Calculated properties

compound; theory; remark; result
gas-phase reaction [MoCl5]2 → 2 MoCl5; r²SCAN-D4//PBE0-D3(BJ); "not checked against measurements; a ground state's spin is unsure"; reaction enthalpy for dissociation at 298 K 51.9 kJ/mol
the gas-phase reaction [SbI3]2 → 2 SbI3; r²SCAN-D4//PBE0-D3(BJ); "not checked against measurements; the dimer is a loose pair"; reaction enthalpy for dissociation at 298 K 25.5 kJ/mol
gas-phase reaction [InEt]2 → 2 InEt; PBE0-D3(BJ); -; "reaction enthalpy for dissociation at 298 K 43.9 kJ/mol; entropy change of the reaction at 298 K and 1 bar 153 J/(mol K)"
gas-phase reaction [LuEt3]2 → 2 LuEt3; r²SCAN-D4//PBE0-D3(BJ); not checked against measurements; reaction enthalpy for dissociation at 298 K 211.5 kJ/mol